Calculated properties

- Mn₄ScAs₂ (P4₂/mnm, No. 136): r2SCAN ⟨q_Bader⟩(Sc) 1.55 e, ⟨q_Bader⟩(Mn) 0.32 e, ⟨q_Bader⟩(As) -1.42 e
- MoNb₅Ta₄ (P4/mmm, No. 123): r2SCAN ⟨q_Bader⟩(Ta) -0.09 e, ⟨q_Bader⟩(Nb) 0.19 e, ⟨q_Bader⟩(Mo) -0.60 e
- Rb2NaLuBr6 (Fm-3m): r2SCAN+rVV10 ⟨q_Bader⟩(Rb) 0.89 e, ⟨q_Bader⟩(Na) 0.87 e, ⟨q_Bader⟩(Lu) 2.04 e, ⟨q_Bader⟩(Br) -0.78 e
- VZr₃F₁₅ (R3̄c, No. 167): r2SCAN+U ⟨q_Bader⟩(Zr) 2.95 e, ⟨q_Bader⟩(V) 2.18 e, ⟨q_Bader⟩(F) -0.73 e
- Al₈FeY₂ (P4/mmm, No. 123): r2SCAN ⟨q_Bader⟩(Y) 1.29 e, ⟨q_Bader⟩(Fe) -3.40 e, ⟨q_Bader⟩(Al) 0.10 e
- Ga₄IrRh₃La₂ (P4̄m2, No. 115): r2SCAN ⟨q_Bader⟩(La) 1.63 e, ⟨q_Bader⟩(Rh) -1.02 e, ⟨q_Bader⟩(Ir) -1.19 e, ⟨q_Bader⟩(Ga) 0.25 e
- MnCuAl (P4/nmm): r2SCAN ⟨q_Bader⟩(Mn) -0.21 e, ⟨q_Bader⟩(Cu) -0.74 e, ⟨q_Bader⟩(Al) 0.96 e
- CrMgO₃ (P1̄, No. 2): r2SCAN+U ⟨q_Bader⟩(Mg) 1.76 e, ⟨q_Bader⟩(Cr) 2.08 e, ⟨q_Bader⟩(O) -1.28 e
- Sn₄AsTe₂S (P2/m, No. 10): r2SCAN+rVV10 ⟨q_Bader⟩(Sn) 0.78 e, ⟨q_Bader⟩(As) -0.81 e, ⟨q_Bader⟩(Te) -0.65 e, ⟨q_Bader⟩(S) -1.01 e
- KYB12 (Fm-3m): r2SCAN ⟨q_Bader⟩(K) 0.78 e, ⟨q_Bader⟩(Y) 2.12 e, ⟨q_Bader⟩(B) -0.24 e
- NiYGe₃ (Cmmm, No. 65): r2SCAN ⟨q_Bader⟩(Y) 1.68 e, ⟨q_Bader⟩(Ni) -0.55 e, ⟨q_Bader⟩(Ge) -0.38 e
- Cs2CuAsO4 (P21/m): r2SCAN ⟨q_Bader⟩(Cs) 0.87 e, ⟨q_Bader⟩(Cu) 0.57 e, ⟨q_Bader⟩(As) 2.73 e, ⟨q_Bader⟩(O) -1.26 e
- C₉H₁₀HoNO₉ (P1̄, No. 2): r2SCAN+rVV10 ⟨q_Bader⟩(N) -1.33 e, ⟨q_Bader⟩(H) 0.35 e, ⟨q_Bader⟩(Ho) 2.32 e, ⟨q_Bader⟩(C) 0.78 e, ⟨q_Bader⟩(O) -1.27 e
- Sr4CuFe3O12 (Im-3m): r2SCAN+U ⟨q_Bader⟩(Sr) 1.64 e, ⟨q_Bader⟩(Cu) 1.37 e, ⟨q_Bader⟩(Fe) 1.96 e, ⟨q_Bader⟩(O) -1.15 e
- ScHf5P6 (C2/m): r2SCAN ⟨q_Bader⟩(Sc) 1.63 e, ⟨q_Bader⟩(Hf) 1.82 e, ⟨q_Bader⟩(P) -1.79 e
- ZnPtLaGe₂ (I4̄m2, No. 119): r2SCAN ⟨q_Bader⟩(La) 1.53 e, ⟨q_Bader⟩(Pt) -1.10 e, ⟨q_Bader⟩(Zn) 0.30 e, ⟨q_Bader⟩(Ge) -0.37 e
- C₁₄H₁₀O₅ (P1̄, No. 2): r2SCAN+rVV10 ⟨q_Bader⟩(C) 0.30 e, ⟨q_Bader⟩(H) 0.20 e, ⟨q_Bader⟩(O) -1.23 e
- PtPdRh (P3m1, No. 156): r2SCAN ⟨q_Bader⟩(Rh) 0.12 e, ⟨q_Bader⟩(Pd) 0.02 e, ⟨q_Bader⟩(Pt) -0.14 e
- MoEu₂Ba₃O₉ (C2/m, No. 12): r2SCAN ⟨q_Bader⟩(Ba) 1.59 e, ⟨q_Bader⟩(Eu) 2.02 e, ⟨q_Bader⟩(Mo) 2.88 e, ⟨q_Bader⟩(O) -1.30 e
- Al₄Ga₄Mg₅ (I4/m, No. 87): r2SCAN ⟨q_Bader⟩(Mg) 1.50 e, ⟨q_Bader⟩(Ga) -2.43 e, ⟨q_Bader⟩(Al) 0.56 e
- In₃Ca₇N₂ (Cmmm, No. 65): r2SCAN ⟨q_Bader⟩(Ca) 1.34 e, ⟨q_Bader⟩(In) -1.74 e, ⟨q_Bader⟩(N) -2.07 e
- SrRhSn (C2/m): r2SCAN ⟨q_Bader⟩(Sr) 1.37 e, ⟨q_Bader⟩(Rh) -1.04 e, ⟨q_Bader⟩(Sn) -0.33 e
- 4H-strontium manganite (P6₃/mmc, No. 194): r2SCAN+U ⟨q_Bader⟩(Sr) 1.65 e, ⟨q_Bader⟩(Mn) 1.97 e, ⟨q_Bader⟩(O) -1.21 e
- HI₃O₈ (P2₁/c, No. 14): r2SCAN+rVV10 ⟨q_Bader⟩(H) 0.66 e, ⟨q_Bader⟩(I) 2.74 e, ⟨q_Bader⟩(O) -1.11 e